Calculated properties

formula  theory  remark  work of separation [J/m²]  work of adhesion (at most twice the metal's surface energy) [J/m²]  contact angle [degrees]
Au (111) on top of ZrO2-terminated BaZrO$_{3}$ (001) (cubic perovskite structure)  r2SCAN+rVV10  this method failed a lab check: a work of adhesion's change between two substrates  0.89  0.89  106